{"compound": "fluorinated m-HfO₂(1̄11) with 18.3 F/nm²", "system": "reaction Hf* + pyridine(g) → Hf(py)* (py = pyridine) at a top Hf atom (originally bonded to already come out onto the surface, 6.3 Å from its site, and has 6 F), in a rebuilt form of the surface, 1.31 nm² cell", "method": "rev-vdW-DF2//r²SCAN+rVV10", "remark": "not checked against measurements; the surface has many rebuilt forms, and lower ones may exist; the surface is metastable, as it has a lower form", "energy of reaction for ligand uptake [eV]": -1.46}
{"compound": "fluorinated α-Al2O3(0001), with 10.2 F per nm²", "system": "reaction Al* + F* + SiI4(g) → AlI* + SiFI3(g) at a top Al atom (originally bonded to 3 F and 3 O), in a rebuilt form of the surface, 1.37 nm² cell", "method": "rev-vdW-DF2//r²SCAN+rVV10", "remark": "not checked against measurements; the starting site has a lower form; the surface has many rebuilt forms, and lower ones may exist", "energy of reaction for ligand uptake [eV]": -0.21}
{"compound": "α-AlF₃(011̄2), five-coordinated site", "system": "reaction AlI2* + F* + SiI4(g) → AlI3* + SiFI3(g) at a top Al atom (originally bonded to 5 F), 1.92 nm² cell", "method": "HSE06-D3(BJ)//r²SCAN+rVV10", "remark": "not checked against measurements; a state may be metastable", "energy of reaction for ligand uptake [eV]": 0.97}